Q: What does r2SCAN give for RbScGeBr3Cl3 [P1]?
A: The formation energy per atom is -1.8 eV/atom.